Computed values

the reaction WH2Cp2* → WH2(Cp)* + (Cp)* on W(110) / r2SCAN+rVV10//rev-vdW-DF2 (remark: this method puts whole depositions too far uphill) / reaction energy for separately adsorbed reactants and products: -0.49 eV
germanium monolayer on silicon (001)-(2×1), hydrogen-passivated away from the reaction site, reaction SiHCl* → Si* + HCl(g) (elimination from an adsorbed fragment; the group's Cl leaves with one of its own H atoms) bridging neighbouring atoms of two dimers in one row (Ge and Ge), 2.36 nm² simulation cell / HSE06-D3(BJ)//r2SCAN+rVV10 (remark: not checked against measurements) / overall reaction energy, products separated: 2.04 eV / reaction energy with products still adsorbed: 1.81 eV / desorption energy of the gas-phase product: 0.23 eV
reaction Ir(Cp)* + O* → Ir* + cyclo[CH(O)CHCHCHCH]* on Ir(111) / RPBE//rev-vdW-DF2 (remark: this method puts whole depositions too far uphill) / reaction energy for separately adsorbed reactants and products: 1.66 eV
step in which adsorbed Ta(CH₃)₃Cl₂ and adsorbed Al(CH₃)₂Cl react to give adsorbed Ta(CH₃)₃Cl and adsorbed Al(CH₃)₂Cl₂ on Al-terminated Al₃Ta(110) / optB88-vdW//rev-vdW-DF2 (remark: this method puts whole depositions too far uphill; an adsorbed state has a lower form, perhaps behind a barrier) / reaction energy for separately adsorbed reactants and products: -1.57 eV
bare NiAl(110), etch step Cl2(g) → 2 Cl (each on 1 Al and 2 Ni) (Cl2 breaking its Cl-Cl bond), 0.92 nm² cell / rev-vdW-DF2//r2SCAN+rVV10 (remark: not checked against measurements) / reaction energy relative to the separated reactants: -3.73 eV
amorphous HfO2 with 6.7 OH per nm², reaction HfCl4 → HfCl3* + Cl* at a full inhibitor layer of HCOOH (bound by HCOOH + OH* → CHO2* + H2O; 6.7 per nm²), less one molecule per cell,, 1.19 nm² cell / HSE06-D3(BJ)//r2SCAN+rVV10 (remark: not checked against measurements; one patch of a glass that a learned potential made; other bonds change too) / reaction energy to the adsorbed products, relative to the separated reactants: -1.86 eV
clean copper (111) surface, reaction Et2S2 → C2H5S* + C2H5S* (Et2S2 = diethyl disulfide), 0.88 nm² periodic slab model / r2SCAN+rVV10 (remark: not checked against measurements) / reaction energy to the adsorbed products, relative to the separated reactants: -2.94 eV
reaction C2H2* → 2 CH* on Si-terminated C54-TiSi2(111) / RPBE//rev-vdW-DF2 (remark: not checked against measurements) / reaction energy for separately adsorbed reactants and products: 0.39 eV
non-crystalline SiBCN with 8 atom % H (represented by Si₂₈B₂₄N₅₄C₈H₁₀), reaction B-N + H2 → B-H + H-N of one molecule with one B-N bond, at one 1.55 Å bond chosen for a low-energy saddle point, where the B under attack has 3 N neighbours and the leaving N has 2 B and 1 Si, its other bonds lying at 105° and 118° to this one / rev-vdW-DF2 on r2SCAN+rVV10 geometries (remark: the same calculation in r2SCAN+rVV10 missed its lab check on reaction energies; the glass is a bond-switching model; this glass's gap and easiest reactions may be those of defects) / overall reaction energy from the free gas molecule and guest-free glass to the product (negative if downhill): -1.02 eV
elementary step CH₃CNHCH₂* + * → CH₃CNHCH* + H* on Ru(101̄5) / rev-vdW-DF2 (remark: not checked against measurements) / reaction energy for separately adsorbed reactants and products: -0.27 eV
Si(001)-(2×1):H surface with SB steps of the nonrebonded type, bare only at the reaction site, reaction GeCl2(g) → GeCl2* (addition to dangling bonds; the Ge atom bridges the two sites) at two neighbouring atoms of a step's edge (bare Si and bare Si), 4.73 nm² simulation cell / rev-vdW-DF2//r2SCAN+rVV10 (remark: not checked against measurements) / reaction energy from separated reactants to product: -1.66 eV
amorphous SiO2 with 4.1 Si-CH3 per nm², etch step (*O)2Si(CH3)2 + H2O(g) → (*O)Si(CH3)2(OH) + *OH (H2O breaking the Si-O back bond), at the Si that starts bonded to O at 1.64, O at 1.65, C at 1.84 and C at 1.85 Å, whose 1.64 Å bond breaks, 1.45 nm² cell / rev-vdW-DF2//r2SCAN+rVV10 (remark: not checked against measurements; may include the release of crowding strain; one patch of a glass that a learned potential made; one site of one small amorphous model) / product energy relative to the separated reactants: -0.38 eV
H-elimination step cyclo[CH₂CH₂CH₂CH₂CHCH]* → cyclo[CH₂CH₂CH₂CHCHCH]* + H* on an Mo(111) slab / r2SCAN+rVV10//rev-vdW-DF2 (remark: not checked against measurements) / reaction energy for separately adsorbed reactants and products: -0.30 eV
elementary step MoF₃* → MoF₂* + F* on β-Mo₂N(001) (Mo/N termination) / optB88-vdW//rev-vdW-DF2 (remark: this method puts whole depositions too far uphill) / reaction energy for separately adsorbed reactants and products: -0.08 eV
decomposition of adsorbed CHCCCHCHC to adsorbed CHCHCCCH and adsorbed atomic carbon on Ni/Si-terminated NiSi(111) / optB88-vdW//rev-vdW-DF2 (remark: not checked against measurements; the surface itself rearranges) / reaction energy for separately adsorbed reactants and products: 0.02 eV
reaction Co(tmeda)Cl2* → Co(CH3N(CH2)CH2CH2N(CH3)CH3)Cl2* + H* on Al/Co-terminated CoAl(110), tmeda: tetramethylethylenediamine / rev-vdW-DF2 (remark: this method puts whole depositions too far uphill) / reaction energy for separately adsorbed reactants and products: -0.60 eV
fluorinated monoclinic ZrO2(-111), with 18.0 F per nm², etch step *ZrF5 + HCl(g) → *ZrF5-Cl + H (on 1 O) (HCl splitting its H-Cl bond), lateral cell size: 1.33 nm² / r2SCAN+rVV10 (remark: not checked against measurements; a surface atom is also pulled from its site; other bonds change too; the product isn't quite the equation's; the surface is metastable, as it has a lower form) / product energy relative to the separated reactants: 0.89 eV
a-WO₃ surface (4.1 OH nm⁻²) representing the native oxide of tungsten, reaction O-H* + Ru(PhEt)(Et-chd) → O-Ru(PhEt)(Et-chd·H)* (Ru(PhEt)(Et-chd) = (1-ethyl-1,4-cyclohexadiene)(ethylbenzene)ruthenium), 1.46 nm² periodic slab model / rev-vdW-DF2//r2SCAN+rVV10 (remark: not checked against measurements; one patch of a glass that a learned potential made) / reaction energy to the adsorbed products, relative to the separated reactants: -1.37 eV
cyclo[CH(SiCl₂)CHCHCHCH]* → cyclo[CH(SiCl)CHCHCHCH]* + Cl* on Co/Si-terminated CoSi₂(110) / RPBE//rev-vdW-DF2 (remark: not checked against measurements) / reaction energy for separately adsorbed reactants and products: 0.23 eV
amorphous SiCN:H with a hydrogen content of 39 at.% (simulation cell Si₃₆N₂₂C₂₈H₅₄), reaction Si-CH3 + CH3OH → Si-OCH3 + CH4 of one molecule with one Si-CH3 bond, attack on Si bonded to 2 N and 2 C, cleaving one 1.87 Å bond to C that carries 3 H and 1 Si, at 109°, 110° and 114° to that bond, site chosen for low TS energy / PBE0-D3(BJ) on r2SCAN+rVV10 geometries (remark: the same calculation in r2SCAN+rVV10 missed its lab check on reaction energies; the glass is a bond-switching model) / energy of reaction (referenced to the free gas and pristine glass, with the byproduct desorbed to the gas phase, negative when favorable): -1.43 eV
amorphous Ta2O5 with 4.7 OH per nm², reaction Ru(tmm)(CO)3 → Ru(tmm)(CO)2* + CO (Ru(tmm)(CO)3 = tricarbonyl(trimethylenemethane)ruthenium) at a full inhibitor layer of acetic acid (bound by AcOH + OH* → C2H3O2* + H2O; 3.9 per nm²), 1.27 nm² cell / ωB97M-V//r2SCAN+rVV10 (remark: not checked against measurements; one patch of a glass that a learned potential made; the reference layer relaxed to a lower form; the separated products may be too high; the slab has a lower form) / reaction energy from the separated reactants to the separated products: 0.22 eV
cleavage of chlorine from surface-bound Al(C₂H₅)Cl₂, with Al(C₂H₅)Cl and Cl both staying adsorbed, on RuAl(100) terminated by aluminum / rev-vdW-DF2 (remark: this method puts whole depositions too far uphill) / reaction energy for separately adsorbed reactants and products: 0.50 eV
reaction CH* → C* + H* on N-terminated ε-TaN(10-11) / r2SCAN+rVV10//rev-vdW-DF2 (remark: not checked against measurements) / reaction energy for separately adsorbed reactants and products: 0.63 eV
reaction Sc(Me-amd)Cp2* + H* → Sc(Me-amd)(Cp)* + CpH* on Al/Sc-terminated Al3Sc(111), Me-amd: N,N'-dimethylacetamidinate / r2SCAN+rVV10//rev-vdW-DF2 (remark: this method puts whole depositions too far uphill) / reaction energy for separately adsorbed reactants and products: -0.25 eV